Simulation summary

When the reaction producing Al(OH)₂(OOH)(H₂O) plus Al(OH)₂(NH₂)(H₂O) from Al(OH)₂(NHAl(OH)₂(H₂O))(H₂O) and H₂O₂ in aqueous medium (solutes in molecular (undissociated) form, 1 M in pure water, implicit solvation only) is calculated with ωB97M-V/C-PCM//B3LYP-D4 (remark: checked against only a few measurements), the reaction free energy at 25 °C is -14.1 kJ mol⁻¹.
When the conversion of NH₃ + W(O)₂(OH)(OW(O)₂(OH)) to W(O)₂(OH)(NH₂) + W(O)₂(OH)₂ in water (solutes in molecular (undissociated) form, 1 M in pure water, implicit solvation only) is calculated with DLPNO-CCSD(T)/CBS//B3LYP-D4 plus ωB97M-V/SMD solvation (remark: checked against only a few measurements), the reaction free energy at 25 °C is 13.4 kJ mol⁻¹.
When the reaction of H₂O₂ with Ge(OH)(GeH₃)₃ in water to give H₂O and Ge(OH)(GeH₃)₂(OGeH₃) (solutes in molecular (undissociated) form, 1 M in pure water, implicit solvation only) is calculated with ωB97M-V/SMD//B3LYP-D4 (remark: checked against only a few measurements), the reaction free energy at 25 °C is -363.9 kJ mol⁻¹ and the ΔE_elec of reaction is -378.0 kJ mol⁻¹.
We ran ωB97M-V/SMD//B3LYP-D4 on the reaction of Si(OH)₂(OSiH₃)(CH₂CH₃) with H₂O in water to give Si(OH)₃(CH₂CH₃) and SiH₃(OH) (solutes in molecular (undissociated) form, 1 M in pure water, implicit solvation only) (remark: checked against only a few measurements) and found that its reaction free energy at 25 °C is 6.6 kJ mol⁻¹ and its ΔE_elec of reaction is 20.6 kJ mol⁻¹.